Formula, System, Theory, Remark, Result
amorphous Si3N4 with 4.3 NH2 and 4.3 NH per nm², "etch step (*N)SiF3 + HF(g) → *NH + SiF4(g) (HF breaking the last Si-N back bond; once the site has reacted with 2 HF; the site also has a dative bond to *NH2), at the Si that starts bonded to F at 1.61, F at 1.61, F at 1.63, N at 1.73 and N at 2.15 Å, whose 1.73 Å bond breaks, 1.16 nm² cell", r²SCAN+rVV10, "not checked against measurements; one patch of a glass that a learned potential made; one site of one small amorphous model; the surface is metastable, as it has a lower form", energy of adsorption before reaction (negative = favourable) -0.89 eV
H-terminated Si(110) (one H per surface Si atom), "etch step (*Si)(*SiH)2Si• + CH2F2(g) → (*Si)(*SiH)2SiF + CH2F(g) (the dangling bond taking F from CH2F2), cell area 1.25 nm²", RPBE//r²SCAN+rVV10, not checked against measurements, energy of adsorption before reaction (negative = favourable) 0.09 eV; net energy change from isolated reactants to isolated products -0.46 eV; reaction energy before product desorption (relative to isolated reactants) -0.38 eV; energy required to desorb the volatile reaction product -0.08 eV
SiO2(101) surface (α-cristobalite) bearing 4.9 OH/nm² as single silanols, "reaction O-Ta(NMe2)4* + O3 → O-Ta(NMe2)3(NMeCH2-OOOH)* (oxidant's insertion; following O-H* + Ta(NMe2)5 → O-Ta(NMe2)4* + HNMe2; the grafted Ta is bonded to one O of the surface), 1.63 nm² supercell", HSE06-D3(BJ)//r²SCAN+rVV10, not checked against measurements; an electron probably moves on adsorption; the surface has already gained unpaired spins, ΔE_ads before reaction (negative if bound) -1.34 eV
clean Ge(001) 2×1, "reaction SnH4(g) → SnH3* + H* (dissociative adsorption) at the two atoms of one dimer (bare Ge and bare Ge), 2.56 nm² supercell", HSE06-D3(BJ)//r²SCAN+rVV10, not checked against measurements, ΔE_ads before reaction (negative if bound) -0.62 eV; product energy referenced to the separated reactants -2.00 eV